Calculated properties

Within PBEsol, tetragonal Li2KSbSe4 (No. 121) is found to have an elastic constant C33 of 23.78 GPa, an elastic constant C44 of 12.24 GPa, a Poisson's ratio (Hill average) of 0.286, a longitudinal speed of sound in a polycrystal of 3.176 km/s, a transverse speed of sound in a polycrystal of 1.738 km/s and an elastic Debye temperature of 193.4 K.
Within PBEsol, tetragonal InAgGeTe4 (No. 82) is found to have an elastic constant C33 of 35.19 GPa, an elastic constant C44 of 19.60 GPa, a highest zone-centre vibration of the computed cell of 221.5 cm⁻¹, a Poisson's ratio (Hill average) of 0.294, a longitudinal speed of sound in a polycrystal of 2.675 km/s and a transverse speed of sound in a polycrystal of 1.445 km/s.